| Formula | Symmetry | Case | Theory | Remark | Result |
|---|---|---|---|---|---|
| titanium disulfide | No. 141 | ruthenium on the titanium site (Ru_Ti), site fraction 1/8 | PBEsol+SOC | doubtful: the moment doesn't fit the electron count, so bands are partly filled on this k-mesh | total magnetic moment per cell 1.086 μ_B; highest spin moment of any atom 0.565 μ_B; largest magnitude of the atomic orbital moment μL 0.050 μ_B |
| InAlPSb | R3m | (11-20) surface, 4.2 Å film | DFT-r2SCAN | - | surface formation energy 0.3 J m⁻² |
| Nb3S4 | No. 176 | zirconium on the niobium site (Zr_Nb), site fraction 1/12 | DFT-r2SCAN | - | energy of substitution -1.1 eV |
| RuNi4Al5 | No. 123 | - | DFT-r2SCAN | - | cell volume per atom 12 Å3/atom |